Computed values

| compound | system | theory | remark | result |
|---|---|---|---|---|
| Sn on the W site at the (114)[1-10] symmetric tilt grain boundary in C11b WSi2 | one solute atom per 0.82 nm² | DFT (r2SCAN) | not checked against measurements | energy of the solute at its most stable segregation site minus that on a substitutional site in bulk WSi2 -2.55 eV |
| Mo replacing Si at the coincidence heterointerface of the tetragonal polymorph of WSi2, (110) face, and the Ti-terminated (111) face of TiN | substituting on the most compressed Si site, one solute atom per 0.71 nm², matched at 4:9 surface cells, rotated by 0.2°, TiN strained by 1.2% and 0.4% | DFT (r2SCAN) | not checked against measurements; an idealized interface, with no sites tried inside the TiN | energy change on moving the solute from a substitutional site in bulk WSi2 to the segregation site -1.16 eV |